First-principles data

We ran r2SCAN+rVV10 on Na2ReBr6 in No. 136 and found that its calculated minimum direct band gap is 1.75 eV.
When KNaSO4 in Ama2 is calculated with hybrid DFT (HSE06), the calculated minimum direct band gap is 6.71 eV and the density ρ is 2.38 g/cc.
We ran DFT (r2SCAN) on ThFeSbN in No. 129 and found that its calculated minimum direct band gap is 0.38 eV.
When Cs2Cu2TiSe4 in No. 132 is calculated with hybrid DFT (HSE06), the calculated minimum direct band gap is 2.67 eV.
When Cr3TiO6 in No. 1 is calculated with r2SCAN+U, the calculated minimum direct band gap is 1.13 eV.
We ran optB86b-vdW on PdPtI4 in No. 2 and found that its calculated minimum direct band gap is 0.75 eV.
When BaSrF4 in No. 123 is calculated with hybrid DFT (HSE06), the calculated minimum direct band gap is 8.75 eV.
We ran DFT (r2SCAN) on K2MnS2 in No. 132 and found that its calculated minimum direct band gap is 2.80 eV.
When Tl2WSe4 in No. 62 is calculated with hybrid DFT (HSE06), the calculated minimum direct band gap is 2.16 eV.
We ran hybrid DFT (HSE06) on CsTaS3 in Cmc21 and found that its calculated minimum direct band gap is 1.28 eV.
We ran DFT (PBE) on MgNiMn3O8 in No. 8 and found that its calculated minimum direct band gap is 0.82 eV.
When RbNiF3 in No. 194 is calculated with r2SCAN+U, the calculated minimum direct band gap is 5.20 eV.
We ran hybrid DFT (HSE06) on TlF3 in No. 225 and found that its calculated minimum direct band gap is 1.24 eV, its density ρ is 10.32 g/cc and its energy relative to the most stable decomposition products is 480 meV atom⁻¹. When TlF3 (orthorhombic, Pnma) is measured, the density is 8.65 g/cm³.
We ran DFT (r2SCAN) on Co2Mn2O3S in No. 5 and found that its calculated minimum direct band gap is 0.80 eV.
When RbNaS in No. 129 is calculated with hybrid DFT (HSE06), the calculated minimum direct band gap is 3.55 eV.
We ran hybrid DFT (HSE06) on LuYWO6 in No. 2 and found that its calculated minimum direct band gap is 4.23 eV.
When cubic RuSe2 is calculated with DFT (PBE), the calculated minimum direct band gap is 0.61 eV.
When BeCN2 in Pmmn is calculated with r2SCAN+rVV10, the calculated minimum direct band gap is 3.21 eV.
When BeP2O5F2 in No. 15 is calculated with hybrid DFT (HSE06), the calculated minimum direct band gap is 8.29 eV.
When BaSrBeP2 in No. 12 is calculated with hybrid DFT (HSE06), the calculated minimum direct band gap is 1.50 eV.
We ran DFT (PBE) on FeF3 in Fd-3m and found that its calculated minimum direct band gap is 1.24 eV.
When YBS3 in P21 is calculated with r2SCANh, the calculated minimum direct band gap is 3.15 eV and the density ρ is 2.84 g/cc.
We ran r2SCAN+U on Li2ZnSiO4 in No. 82 and found that its calculated minimum direct band gap is 4.96 eV.
We ran r2SCAN+U on La2Mn7O10 in No. 119 and found that its calculated minimum direct band gap is 1.01 eV.
When BaSrSn4As4 in P-3m1 is calculated with hybrid DFT (HSE06), the calculated minimum direct band gap is 0.22 eV, the density ρ is 5.43 g/cc and the energy relative to the most stable decomposition products is 40 meV atom⁻¹.
We ran hybrid DFT (HSE06) on HfSnCl6 in No. 163 and found that its calculated minimum direct band gap is 3.42 eV.
When RbCu2I3 in No. 63 is calculated with hybrid DFT (HSE06), the calculated minimum direct band gap is 3.51 eV.
When Bi2Cd3O6 in No. 2 is calculated with hybrid DFT (HSE06), the calculated minimum direct band gap is 2.67 eV.
When Na2PtH6 in No. 225 is calculated with DFT (r2SCAN), the calculated minimum direct band gap is 4.76 eV.
When ReF4 in No. 87 is calculated with DFT (r2SCAN), the calculated minimum direct band gap is 2.03 eV.
When NaAs in No. 14 is calculated with HSEsol, the calculated minimum direct band gap is 1.23 eV, the density ρ is 3.54 g/cc and the energy relative to the most stable decomposition products is -49 meV atom⁻¹.
We ran hybrid DFT (HSE06) on LiBeBO3 in No. 9 and found that its calculated minimum direct band gap is 8.58 eV.